r2SCAN+D4 predicts that InAl2NP2 in Imm2 has a formation energy of -0.7 eV per atom.